According to DFT (PBE), orthorhombic ordered TiSi₀.₇₅Ge₀.₂₅ (Pmmm) has an average volume per atom of 15.0 Å3/atom.
At the MACE-MPA-0 (machine-learned potential) level, trigonal Ga₂AgCuO₄ (P3m1) (1 + 1 superlattice) shows an average volume per atom of 13.2 Å3/atom.